When Ba$_{2}$CuF$_{6}$ (Cmce, No. 64) is calculated with r2SCAN shifted to the HSE06 gap, the long-wavelength refractive index is 1.56, the high-frequency relative permittivity is 2.43, the real refractive index (589 nm) is 1.57, the static electronic birefringence is 0.026, the refractive-index anisotropy at 589 nm is 0.034 and the V$_{d}$ is 54.